Calculations on an O atom (bonded to H and C, and to Hf of the surface; donating an H bond to O) of intact adsorbed hexafluoroacetylacetone (enol) on amorphous HfO2 with 6.7 F per nm² (coverage 0.84 per nm²) with PBEsol ΔSCF on r2SCAN+rVV10 geometries (remark: its lab check passed, but had no case like this; one small patch, and a learned potential made the glass; the surface is metastable, as it has a lower form; a bond of the surface opens) yield a core-level O 1s binding energy (from the vacuum level of the adsorbate-free surface, calibrated to one measured line) of 539.56 eV and a core-level O 1s binding-energy shift (relative to the substrate's own line) of 3.78 eV.